Computed values

We ran r2SCAN+rVV10 on the reaction O-H* + (O)2GaMe* → (O)3Ga* + CH4 (later ligand exchange; following O-H* + GaMe3 → O-GaMe2* + CH4 and then O-H* + O-GaMe2* → (O)2GaMe* + CH4; the grafted Ga is bonded to two O of the surface) on a-SiO2 with 4.1 OH/nm² (surface cell area 1.45 nm²) (remark: one patch of a glass that a learned potential made) and found that its Bader charge of the reacting O atom at the transition state is -1.47 e, its Bader charge of the reacting H atom at the transition state is 0.42 e, its Bader charge of the reacting Ga atom at the transition state is 1.90 e and its Bader charge of the reacting C atom at the transition state is -0.50 e.